Computed values

compound, case, theory, remark, Ω_rel for q = -1 with EF at the valence-band maximum [Å^3], "trace of the relaxation volume tensor for q = -1, EF at the CBM [Å^3]", "biaxial strain coefficient of the formation energy ((001) plane, tensile strain positive) in charge state -1, Fermi energy at the valence-band maximum [meV/%]", "∂E_form/∂ε for [100] uniaxial loading with free lateral relaxation, tensile strain positive, charge -1, Fermi energy at the VBM [meV/%]"
baddeleyite-type HfO₂, "Sr–Nb defect pair (SrHf–NbHf), minimum-energy configuration at every charge state", DD-r2SCAN, not checked against measurements, 9.9, 8.7, -235, -110